Calculated properties

According to DFT (r2SCAN), LaOs2GaCuC (P4mm, #99) has a density ρ of 11.71 g/cm³, a mean nearest-neighbour distance of 2.286 angstrom, an average nearest-neighbor distance around Ga (CN = 5) of 2.541 angstrom and an average nearest-neighbor distance around Cu (CN = 5) of 2.589 angstrom. At the hybrid DFT (HSE06) level, GaAlIn3BP6 (Cm, #8) shows a density ρ of 4.182 g/cm³, a mean nearest-neighbour distance of 2.282 angstrom, a cell length a of 20.37 angstrom, a lattice constant b of 3.863 angstrom, a c-axis length of 6.438 angstrom and a conventional unit-cell parameter β of 90.05 degrees. At the DFT (r2SCAN) level, W6Co3NiAl6 (P-6, #174) shows a density ρ of 10.87 g/cm³, a mean nearest-neighbour distance of 2.583 angstrom, a cell length a of 6.984 angstrom, a c-axis length of 5.426 angstrom, an average nearest-neighbor distance around Co (CN = 11) of 2.614 angstrom and an average nearest-neighbor distance around Ni (CN = 11) of 2.629 angstrom. At the hybrid DFT (HSE06) level, Cd4Hg4TeS7 (P1, #1) shows a density ρ of 6.193 g/cm³, a mean nearest-neighbour distance of 2.569 angstrom, a cell length a of 7.339 angstrom, a lattice constant b of 7.341 angstrom, a c-axis length of 8.471 angstrom and an average nearest-neighbor distance around S (CN = 4) of 2.572 angstrom. At the r2SCAN+rVV10 level, Zn4TeSe3 (I4mm) shows a density ρ of 5.458 g/cm³, a mean nearest-neighbour distance of 2.526 angstrom, a cell length a of 5.802 angstrom, a c-axis length of 11.32 angstrom, an average nearest-neighbor distance around Te (CN = 4) of 2.671 angstrom and an average nearest-neighbor distance around Se (CN = 4) of 2.511 angstrom. At the DFT (r2SCAN) level, Ir6Sn2GeB6 (Fmmm, #69) shows a density ρ of 13.46 g/cm³, a mean nearest-neighbour distance of 2.274 angstrom, a cell length a of 4.575 angstrom, a lattice constant b of 11.93 angstrom, a c-axis length of 13.82 angstrom and an average nearest-neighbor distance around Ge (CN = 8) of 2.728 angstrom. According to DFT (r2SCAN), Zr4CoNi (Cmme, #67) has a density ρ of 7.313 g/cm³, a mean nearest-neighbour distance of 2.699 angstrom, a cell length a of 5.390 angstrom, a lattice constant b of 9.026 angstrom, a c-axis length of 9.008 angstrom and an average nearest-neighbor distance around Zr (CN = 15) of 3.152 angstrom. At the hybrid DFT (HSE06) level, La2InGaO6 (P2_1/c, #14) shows a density ρ of 7.175 g/cm³, a mean nearest-neighbour distance of 2.095 angstrom, a cell length a of 5.608 angstrom, a lattice constant b of 5.748 angstrom, a c-axis length of 9.756 angstrom and a conventional unit-cell parameter β of 124.7 degrees. According to DFT (r2SCAN), HfMoO5 (Pm, #6) has a density ρ of 6.528 g/cm³, a mean nearest-neighbour distance of 1.868 angstrom, a cell length a of 6.474 angstrom, a lattice constant b of 3.738 angstrom, a c-axis length of 7.452 angstrom and a conventional unit-cell parameter β of 90.17 degrees. According to DFT (r2SCAN), In2TaNbO8 (C2) has a density ρ of 7.180 g/cm³, a mean nearest-neighbour distance of 1.962 angstrom, a cell length a of 9.672 angstrom, a lattice constant b of 11.60 angstrom, a c-axis length of 7.097 angstrom and a conventional unit-cell parameter β of 132.8 degrees. At the DFT (r2SCAN) level, ThPbI5Br (Cc, #9) shows a density ρ of 5.316 g/cm³, a mean nearest-neighbour distance of 3.031 angstrom, a cell length a of 7.659 angstrom, a lattice constant b of 13.30 angstrom, a c-axis length of 14.15 angstrom and a conventional unit-cell parameter β of 91.29 degrees. At the DFT (PBEsol) level, Mn2Fe2NiPd2 (I4mm, #107) shows a density ρ of 9.645 g/cm³, a mean nearest-neighbour distance of 2.444 angstrom, a cell length a of 2.821 angstrom, a c-axis length of 21.34 angstrom, an average nearest-neighbor distance around Pd (CN = 11) of 2.718 angstrom and an average nearest-neighbor distance around Ni (CN = 11) of 2.558 angstrom.